Relaxed structures from a DFT study of the aqueous oxidation of the Zn-Se bond of Zn(OH)(H2O)2-SeH (a cluster model of ZnSe) by H2O2; 3 further explicit waters, multistep oxidation

They can include metastable forms and fragments. Learned potentials proposed many of the starting structures.

The reactants' complex (14 H, 8 O, 1 Se and 1 Zn atoms, singlet), relaxed in B3LYP-D4 in a continuum of water:
24
pbc="F F F"
O 1.854 -1.966 0.565
Zn 1.204 -0.1 1.263
O 1.509 0.796 -0.578
O -0.414 -0.371 -2.183
Se 2.569 0.813 3.012
O -1.436 -2.505 0.065
O -0.318 -2.68 -0.832
O 0.102 3.101 -0.425
O -1.842 1.175 -0.478
O -0.734 -0.352 1.338
H 1.097 -2.36 0.051
H 1.123 1.712 -0.549
H 0.968 0.336 -1.264
H -1.087 0.2 -1.73
H -0.552 -0.267 -3.136
H 1.458 0.892 3.979
H -1.164 -1.691 0.619
H -1.502 0.616 0.292
H -0.392 -1.894 -1.445
H -0.724 2.56 -0.476
H 2.061 -2.597 1.273
H -2.804 1.23 -0.378
H 0.1 3.649 -1.224
H -1.076 -0.297 2.242

The products' complex (14 H, 8 O, 1 Se and 1 Zn atoms, singlet), relaxed in B3LYP-D4 in a continuum of water:
24
pbc="F F F"
O -0.321 -1.839 0.903
Zn 0.88 -0.658 -0.262
O 1.336 -1.938 -1.823
O -0.588 -0.909 -3.366
Se 0.492 2.243 -1.612
O -0.27 0.638 -1.196
O 2.311 -0.077 0.867
O -2.473 1.09 0.209
O -1.395 -0.037 2.468
O 1.019 1.24 2.765
H -0.797 -1.23 1.558
H 0.671 -1.734 -2.538
H 1.246 -2.883 -1.619
H -1.843 0.463 1.741
H -0.281 -0.462 -4.17
H 0.522 2.8 -0.241
H -2.613 2.048 0.198
H 2.887 0.541 0.393
H -0.572 -0.213 -2.652
H -1.657 0.939 -0.355
H -1.016 -2.302 0.408
H -0.559 0.466 2.644
H 1.564 0.755 2.069
H 1.459 1.06 3.609

An intermediate (14 H, 8 O, 1 Se and 1 Zn atoms, singlet), relaxed in B3LYP-D4 in a continuum of water:
24
pbc="F F F"
O 0.672 -1.623 -0.889
Zn 1.964 -0.403 0.196
O 1.375 -1.105 2.042
O -0.628 0.079 -2.468
Se 4.297 -0.682 -0.292
O 1.064 1.344 0.048
O 1.173 1.844 -1.319
O -1.196 -0.665 2.453
O -2.918 0.736 -1.225
O -1.379 1.52 0.863
H 0.163 -1.073 -1.55
H 0.406 -0.937 2.256
H 1.888 -0.746 2.782
H -3.432 -0.032 -0.933
H -0.729 -0.053 -3.422
H 4.304 -2.109 0.08
H -0.417 1.503 0.527
H 0.529 1.279 -1.811
H -1.534 0.277 -2.106
H -1.424 -0.461 3.372
H 1.123 -2.313 -1.4
H -2.438 1.051 -0.416
H -1.349 0.176 1.948
H -1.515 2.391 1.264

An intermediate (14 H, 8 O, 1 Se and 1 Zn atoms, singlet), relaxed in B3LYP-D4 in a continuum of water:
24
pbc="F F F"
O 0.403 -2.142 -1.675
Zn 0.293 -1.019 -0.13
O 0.708 -1.423 1.724
O 1.008 0.8 -0.66
Se -2.199 -0.401 0.612
O -1.813 -0.942 2.31
O 0.748 2.419 1.459
O -1.221 -0.987 -3.391
O 1.614 0.547 3.219
O -0.492 1.54 -2.75
H 0.14 -3.05 -1.464
H 1.009 -2.333 1.865
H -0.837 -1.196 2.263
H 0.901 1.451 0.09
H 0.468 1.152 -1.423
H -1.869 1.031 0.795
H -0.193 2.556 1.646
H 1.061 1.791 2.163
H -0.603 -1.492 -2.772
H -0.955 -1.24 -4.287
H 1.346 -0.253 2.674
H 2.582 0.525 3.249
H -0.814 0.644 -3.039
H -1.287 2.022 -2.478

A reactant or product on its own (6 H, 4 O, 1 Se and 1 Zn atoms, singlet), relaxed in B3LYP-D4 in a continuum of water:
12
pbc="F F F"
O -0.096 -0.019 -2.632
Zn -0.236 -0.261 -0.763
O 1.529 -1.122 0.028
O 0.15 1.658 0.04
O -1.582 -1.034 0.37
Se -1.221 -1.092 2.148
H -0.486 -0.766 -3.108
H 1.434 -1.224 0.993
H 2.336 -0.598 -0.101
H -0.116 1.726 0.973
H -0.309 2.385 -0.412
H -1.405 0.348 2.463
